Calculated properties

Ti2Fe2Rh2GaAl [P-4m2], +6.75% shear strain between [100] and [001]
functional: PET-OMat-S+D3(BJ) (machine-learned potential)
strain energy per atom: 21.79 meV per atom
tangential stress: 8.070 GPa

Hf<sub>2</sub>SnSiO<sub>8</sub> [Cmm2]
functional: DFT (r2SCAN)
electron effective mass m*: 0.64 mₑ

PuOs2Si2 [I4/mmm]
functional: DFT-PBEsol
ΔH<sub>f</sub>: -0.61 eV atom⁻¹

HfWN<sub>2</sub> [P-6], biaxial ε<sub>∥</sub> = -1.6%, (10-10) plane
functional: DFT (LDA)
theoretical VBM–CBM gap: 0.00 eV